* InAlB2N4 (P3m1): hybrid DFT (HSE06) unit-cell edge length a 2.928 Å, unit-cell parameter c 9.874 Å, calculated density 4.971 g/cm³, mean nearest-neighbor separation 1.682 Å
* C10H18Br2N4S2Sn (P-1), at 2 GPa: PET-OMat-S+D3(BJ) (machine-learned potential) lowest zone-center optical phonon frequency (negative if imaginary) 53.56 cm⁻¹